DFT results

1. H-terminated Si(100)-(2×1) (one H per dimer atom), surface Si atom (bonded to H and 2 Si, and to S of the adsorbate; 0.1 Å above the adsorbate-free surface's top heavy atom) beside reacted SO2 (inserted into a surface Si-Si bond), coverage 0.85 per nm²: r2SCAN on r2SCAN+rVV10 geometries (remark: other products may be lower) ground-state Bader charge of Si 1.04 e, Bader charge on core-ionised Si, counting the hole's positive charge -0.27 e
2. β-Si3N4(0001) with 6.0 NH2 and 6.0 NH per nm², surface Si atom (bonded to 3 N, and to O of the adsorbate; 1.5 Å below the adsorbate-free surface's top heavy atom) beside reacted W(CO)6 (turned into C6H2NO6W (with NH2 from the slab, on Si)), coverage 0.67 per nm²: r2SCAN on r2SCAN+rVV10 geometries (remark: other products may be lower) ground-state Bader charge of Si 3.11 e, Bader charge on core-ionised Si, counting the hole's positive charge 3.12 e
3. clean (010)-oriented NiSi surface (Pnma convention, b shorter than a and c), surface Si atom (bonded to 6 Ni, and to Si of the adsorbate; 1.4 Å below the adsorbate-free surface's top heavy atom) beside reacted SiH2 (split into SiH (on Ni and Si) and H (on Ni)), coverage 0.89 per nm²: r2SCAN on r2SCAN+rVV10 geometries (remark: the thin slab distorts; the surface is metastable, as it has a lower form; other products may be lower) ground-state Bader charge of Si 0.52 e, Bader charge on core-ionised Si, counting the hole's positive charge -0.39 e
4. alpha-quartz silica, complex of a Mg-on-Si substitution and a S-on-O substitution (MgSi–SO), charge +2: r2SCAN Q_Si (Bader, single atom at r = 3.2 Å from the defect centre) 3.20 e, mean Bader charge on 2 O atoms at 3.3 Å from the defect centre -1.60 e, Q_O (Bader, single atom at r = 3.7 Å from the defect centre) -1.64 e, mean Bader charge on 2 O atoms at 3.8 Å from the defect centre -1.62 e, Q_O (Bader, single atom at r = 3.9 Å from the defect centre) -1.60 e, Q_O (Bader, single atom at r = 4.1 Å from the defect centre) -1.64 e
5. 4H-SiC(0001), with one H on each top Si atom, surface Si atom (bonded to 3 C, and to O of the adsorbate; level with the adsorbate-free surface's top heavy atom) beside reacted N2O (split into N2 (with no bond to the surface) and OH (with H from the slab, on Si)), coverage 1.02 per nm²: r2SCAN on r2SCAN+rVV10 geometries (remark: other products may be lower) ground-state Bader charge of Si 2.89 e, Bader charge on core-ionised Si, counting the hole's positive charge 2.17 e
6. bare CoSi2(111) slab whose topmost trilayer is Si–Co–Si, surface Si atom (bonded to 3 Co and 2 Si, and to Cl and Ta of the adsorbate; level with the adsorbate-free surface's top heavy atom) beside reacted TaCl5 (split into Cl3Ta (on Co and Si), Cl (on Si) and Cl (on Co and Si)), coverage 0.91 per nm²: r2SCAN on r2SCAN+rVV10 geometries (remark: other products may be lower) ground-state Bader charge of Si 0.74 e, Bader charge on core-ionised Si, counting the hole's positive charge -0.15 e
7. Si2N2O (Cmc21), F on O's site, charge -1: r2SCAN Q_Si (Bader, single atom at r = 1.3 Å from the defect centre) 2.54 e, Q_Si (Bader, single atom at r = 1.8 Å from the defect centre) 2.16 e, Q_N (Bader, single atom at r = 2.4 Å from the defect centre) -2.28 e, Q_N (Bader, single atom at r = 2.5 Å from the defect centre) -2.29 e, Q_N (Bader, single atom at r = 2.6 Å from the defect centre) -2.29 e, Q_N (Bader, single atom at r = 2.8 Å from the defect centre) -2.29 e